Calculated properties

[DFT (r2SCAN)] ZrTi5Ga3 (space group P6_3/mcm): average Bader volume of Zr = 16.5 Å^3, average Bader volume of Ti = 13.1 Å^3, average Bader volume of Ga = 23.0 Å^3
[DFT (r2SCAN)] CaPdIn4 (space group Cmcm): average Bader volume of Ca = 15.3 Å^3, average Bader volume of Pd = 22.9 Å^3, average Bader volume of In = 25.9 Å^3
[r2SCAN+rVV10] Tm6FeSb2 (space group P-62m): average Bader volume of Tm = 19.9 Å^3, average Bader volume of Fe = 31.8 Å^3, average Bader volume of Sb = 38.5 Å^3
[DFT (r2SCAN)] Ni5PtAl6 (space group Cmmm): average Bader volume of Ni = 17.3 Å^3, average Bader volume of Pt = 25.7 Å^3, average Bader volume of Al = 5.7 Å^3
[r2SCAN+rVV10] C9H8BrNO2 (space group P-1): average Bader volume of C = 10.2 Å^3, average Bader volume of H = 5.7 Å^3, average Bader volume of O = 16.0 Å^3, average Bader volume of N = 7.2 Å^3, average Bader volume of Br = 33.9 Å^3
[DFT (r2SCAN)] Sc2Mo (space group P4/nmm): average Bader volume of Sc = 18.7 Å^3, average Bader volume of Mo = 24.1 Å^3
[DFT (r2SCAN)] YMg4Ag2 (space group Cmmm): average Bader volume of Y = 18.9 Å^3, average Bader volume of Mg = 13.6 Å^3, average Bader volume of Ag = 41.3 Å^3
[DFT (r2SCAN)] YHfIn6 (space group P4/mmm): average Bader volume of Y = 17.0 Å^3, average Bader volume of Hf = 18.6 Å^3, average Bader volume of In = 25.2 Å^3
[r2SCAN+rVV10] Ce2H2BrCl3 (space group P3m1): average Bader volume of Ce = 18.9 Å^3, average Bader volume of H = 7.9 Å^3, average Bader volume of Br = 34.9 Å^3, average Bader volume of Cl = 30.4 Å^3
[DFT (r2SCAN)] HgCdF5 (space group C2/c): average Bader volume of Hg = 16.5 Å^3, average Bader volume of Cd = 14.5 Å^3, average Bader volume of F = 16.2 Å^3
[r2SCAN+U] Ca3Fe6Sn2O16 (space group Pm): average Bader volume of Ca = 10.9 Å^3, average Bader volume of Fe = 7.9 Å^3, average Bader volume of Sn = 10.0 Å^3, average Bader volume of O = 13.0 Å^3
[DFT (r2SCAN)] La2GaAl2 (space group C2/m): average Bader volume of La = 26.2 Å^3, average Bader volume of Ga = 31.4 Å^3, average Bader volume of Al = 24.0 Å^3
[DFT (r2SCAN)] YAgMo2O8 (space group C2/m): average Bader volume of Ag = 18.8 Å^3, average Bader volume of Y = 12.0 Å^3, average Bader volume of Mo = 8.8 Å^3, average Bader volume of O = 12.9 Å^3
[DFT (r2SCAN)] Sc6MnIr5 (space group Cmmm): average Bader volume of Sc = 9.8 Å^3, average Bader volume of Mn = 17.1 Å^3, average Bader volume of Ir = 25.5 Å^3
[DFT (r2SCAN)] YMg9Au3 (space group C2/m): average Bader volume of Y = 20.9 Å^3, average Bader volume of Mg = 10.1 Å^3, average Bader volume of Au = 50.9 Å^3
[r2SCAN+rVV10] Bi4MnS7 (space group C2/m): average Bader volume of Bi = 22.0 Å^3, average Bader volume of Mn = 12.0 Å^3, average Bader volume of S = 27.1 Å^3